Task: estimate the HSE06 on r2SCAN geometries result for a single interstitial Li atom in a-Si3N4 (EF = E_CBM − Eg/2) (remark: not checked against measurements; a learned potential made the glass; the guest binds to a flaw of the glass in some cells).
Answer: most stable charge state 1 e

Q: What does PBEsol on r2SCAN geometries give for an added K atom in hydrogenated amorphous silicon carbide with 42% H (SiC:H) (EF = E_CBM − Eg/2) (remark: not checked against measurements; the glass is a bond-switching model)?
A: The most stable charge state is 1 e.

Q: What does DD-PBE0 on r2SCAN geometries give for an extra Co atom in hydrogenated amorphous silicon carbonitride (SiCN:H) with 39% H (Fermi level at mid-gap) (remark: not checked against measurements; the glass is a bond-switching model)?
A: The most stable charge state is 1 e.

Q: What does HSE06 on r2SCAN geometries give for substitutional B on the C site at the 90° Shockley partial dislocation in C (space group Fd-3m) (Burgers vector 1/6⟨112⟩, line along ⟨110⟩, glide plane (111), core structure: glide set, with the double-period reconstruction, one defect per 10.1 Å of line) (remark: not checked against measurements)?
A: The stable q (core site, EF − EV = Eg/2) is -1 e, the ground-state charge of the defect in bulk material away from the dislocation, EF at the middle of the band gap is -1 e and the ε(0/-1) − E_VBM,bulk at the core is 0.25 eV.

Q: What does DD-PBE0 on r2SCAN geometries give for an interstitial In in fluorinated silica glass (SiOF) containing 7% F (EF = E_CBM − Eg/2) (remark: not checked against measurements; the glass is a bond-switching model)?
A: The most stable charge state is 1 e.

Q: What does r2SCAN+rVV10 on r2SCAN geometries give for a single interstitial K atom in a-La2Si2O7 (EF = E_CBM − Eg/2) (remark: not checked against measurements; a learned potential made the glass)?
A: The most stable charge state is 1 e.

Q: What does HSE06 on r2SCAN geometries give for Si replacing Ga at an edge-type threading dislocation with an a-type Burgers vector in GaN (space group P6_3mc) (Burgers vector 1/3⟨11-20⟩, line along [0001], glide plane (1-100), core structure: 5/7 ring, one defect per 10.4 Å of line) (remark: not checked against measurements)?
A: The most stable charge state at the dislocation core with the Fermi level 51% of the way up the gap is 1 e, the thermodynamically stable defect charge state in bulk, EF at 51% of the band gap above the VBM is 1 e, the ε(+1/0) − E_VBM,bulk at the core is 1.83 eV and the ε(0/-1) − E_VBM,bulk at the core is 2.38 eV.

Q: What does HSE06 on r2SCAN geometries give for an interstitial Cu in fluorinated silica glass (SiOF) containing 7% F (EF = E_CBM − Eg/2) (remark: not checked against measurements; the glass is a bond-switching model)?
A: The most stable charge state is 1 e.

Q: What does PBEsol on r2SCAN geometries give for a single interstitial Ru atom in a-Al2SiO5 (EF = E_CBM − Eg/2) (remark: not checked against measurements; a learned potential made the glass; a higher charge may be more stable)?
A: The most stable charge state is 0.00 e.

Task: estimate the HSE06 on r2SCAN geometries result for Be substituting for Ga at an undissociated screw dislocation in GaP (space group F-43m) (Burgers vector 1/2⟨110⟩, line along ⟨110⟩, core structure: glide set, reconstructed with a double period, one defect per 15.4 Å of line) (remark: not checked against measurements).
Answer: stable q (core site, EF − EV = Eg/2) -1 e, ground-state charge of the defect in bulk material away from the dislocation, EF at the middle of the band gap -1 e and ε(+1/-1) − E_VBM,bulk at the core 0.92 eV

Q: What does HSE06 on r2SCAN geometries give for Mo interstitial at the Lomer dislocation in Si (space group Fd-3m) (Burgers vector 1/2⟨110⟩, line along ⟨110⟩, glide plane (001), core structure: 5/7 ring, one defect per 15.4 Å of line) (remark: not checked against measurements; the crystal between the cell's cores is strongly sheared)?
A: The stable q (core site, EF − EV = Eg/2) is 0.00 e, the ground-state charge of the defect in bulk material away from the dislocation, EF at the middle of the band gap is 0.00 e and the +1/0 charge-state transition energy in the bulk crystal, away from the dislocation, referenced to the bulk valence band edge is 0.31 eV.

Q: What does PBEsol on r2SCAN geometries give for a single interstitial Al atom in a-Y2Si2O7 (EF = E_CBM − Eg/2) (remark: not checked against measurements; a learned potential made the glass)?
A: The most stable charge state is 3 e.